Simulation summary

With r2SCAN meta-GGA, we obtain for Sc2ZrAg6 (#12) a closest Ag–Ag contact distance of 2.89 Å, a nearest-neighbour Zr–Ag distance of 2.90 Å and a nearest-neighbour Sc–Ag distance of 2.91 Å.